| Crystal | Case | Method | Remark | Lower limit of the log10 uptake rate ratio (bare Si/HfO<sub>2</sub>) at 600 °C | Upper-bound log10 relative uptake rate on clean, unpassivated Si with respect to HfO<sub>2</sub> at 600 °C |
|---|---|---|---|---|---|
| clean Si(100)-p(2×2) with buckled dimers vs. amorphous HfO<sub>2</sub> with 6.7 OH/nm² | initial uptake of PCl3 with no inhibitor, precursor partial pressure 10 Pa | transition-state theory on HSE06-D3(BJ)//r²SCAN+rVV10 (no better than guessing on published processes) | r2SCAN+rVV10 missed its lab check on sticking probabilities; first steps on ideal surfaces, not a film's selectivity; one patch of a glass that a learned potential made; the limits are for a further step that takes 1 s or no time; this approach missed its lab check on selectivity; uptake on bare Si may be too high | 2.6 | 4.1 |